Calculations on a (100) slab of CoAl2O4 (Fd-3m) (terminated by a half layer of Co over 2 O) with r2SCAN+U yield an empty surface states below conduction bottom of 1.49 eV and a tensile surface stress averaged over directions of 2.1 N/m.

With r2SCAN, we obtain for a (110) slab of W5Ge3 (I4/mcm) (terminated by a half layer of Ge over W2Ge) a tensile surface stress averaged over directions of 3.9 N/m.